First-principles data

According to HSE06 hybrid DFT, MgCdCoAs2O8 (P1) (-0.8% biaxial strain in the (001) plane) has a magnetization M of 0.23 μB/atom.

At the AM05 level, L12 VPd<sub>3</sub> (biaxially strained by -0.5% in the (001) plane) shows a magnetization M of 0.31 μB/atom.

At the GGA-PBEsol level, GdYP<sub>2</sub> (R-3m) (biaxially strained by -1.2% in the (0001) plane) shows a magnetization M of 1.74 μB/atom.

At the GGA-PBEsol level, Co<sub>3</sub>Cu<sub>2</sub>Pd<sub>2</sub>Ni (P-4m2) shows a magnetization M of 0.78 μB/atom.

According to PBEsol+SOC, TlFeF<sub>6</sub> (R-3) has a magnetization M of 0.62 μB/atom.

According to GGA-PBEsol, NaMnPO<sub>5</sub> (P-1) has a magnetization M of 0.00 μB/atom.

At the MS0 level, Mg<sub>2</sub>MnIBr<sub>5</sub> (Cm) (spins antiparallel between neighbouring (001) planes) shows a magnetization M of 0.00 μB/atom.

At the DFT-LDA level, Cr<sub>2</sub>Ni<sub>2</sub>AgAu<sub>3</sub> (Fmmm) (at the lattice parameters of Cr<sub>2</sub>Pd<sub>2</sub>AgAu<sub>3</sub>) shows a magnetization M of 1.04 μB/atom.

At the r2SCAN meta-GGA level, Sc3Ag3VTe8 (R-3m) (at 6 GPa) shows a magnetization M of 0.12 μB/atom.

According to r2SCAN meta-GGA, V2Co4PtGeSi4 (I4mm) has a magnetization M of 0.26 μB/atom.

According to OFR2, MnAg<sub>2</sub>Sn (Fm-3m) has a magnetization M of 1.05 μB/atom.

At the PBEsol+U level, a 2D sheet of AmOBr (americium oxybromide) (in-plane ε<sub>xx</sub> = ε<sub>yy</sub> = +1.5%) shows a magnetization M of 2.00 μB/atom.